Computed values

crystal & functional & remark & thermochemical threshold at 0 K [eV] \\
\hline
gas-phase dissociative ionization e⁻ + InMe(NEtMe) → In(NEtMe)⁺ + CH3 + 2 e⁻ & B2GP-PLYP-D3(BJ)//ωB97X-D3(BJ) & not checked against measurements & 7.49 \\